First-principles data

Sr2La6Mg4Ge4O23 (P1), element: O, temperature: 1200, vacancies: 2 by PET-MAD corrected by r2SCAN+U, by classical dynamics -> log10 O self-diffusivity (or upper limit) in MD simulations with a DFT-corrected force field at T = 1200 K and 2% O-site vacancy concentration -6.24 cm²/s, log O-ion conductivity (or upper bound) at 1200 K with 2% O vacancies -0.76 log₁₀ of S/cm, O diffusion activation energy E<sub>a</sub> (2% of O sites vacant, MD with a DFT-corrected MLIP) 0.62 eV
YBi2O4Cl (P4/mmm), element: O, temperature: 1200, vacancies: 2 by PET-MAD corrected by r2SCAN+U, by classical dynamics -> log10 O self-diffusivity (or upper limit) in MD simulations with a DFT-corrected force field at T = 1200 K and 2% O-site vacancy concentration -6.32 cm²/s, log O-ion conductivity (or upper bound) at 1200 K with 2% O vacancies -0.82 log₁₀ of S/cm, O diffusion activation energy E<sub>a</sub> (2% of O sites vacant, MD with a DFT-corrected MLIP) 0.50 eV
calcite-type SrCO3 (R-3c), element: O, temperature: 1200, vacancies: 2 by PET-MAD corrected by r2SCAN+U, by classical dynamics -> log10 O self-diffusivity (or upper limit) in MD simulations with a DFT-corrected force field at T = 1200 K and 2% O-site vacancy concentration -6.41 cm²/s, O diffusion activation energy E<sub>a</sub> (2% of O sites vacant, MD with a DFT-corrected MLIP) 0.19 eV
CuMg<sub>9</sub>O<sub>10</sub> (C2/m, #12) by PET-OMat corrected by r2SCAN+U, by classical dynamics (remark: an upper limit) -> log10 O self-diffusivity (or upper limit) in MD simulations with a DFT-corrected force field at T = 1200 K and 2% O-site vacancy concentration -8.43 cm²/s, log O-ion conductivity (or upper bound) at 1200 K with 2% O vacancies -2.94 log₁₀ of S/cm